First-principles data

Crystal	Space group	Functional	ΔH<sub>f</sub> [eV/atom]
GeTi<sub>2</sub>	I4/mcm, no. 140	r²SCAN	-0.6